Q: What does SevenNet-l3i5 (machine-learned potential) give for Mg2ZnSiO5 (Cmme) (remark: doubtful: the cell and its end members may not have kept one structure)?
A: The energy of mixing from Zn3SiO5 and Mg3SiO5 in the P4/nmm structure is 1.975 meV/atom.

Task: estimate the DFT-PBE result for Mg5ZnSi2O10 (C2/m) (remark: doubtful: the cell and its end members may not have kept one structure).
Answer: energy of mixing from Zn3SiO5 and Mg3SiO5 in the P4/nmm structure -0.108 meV/atom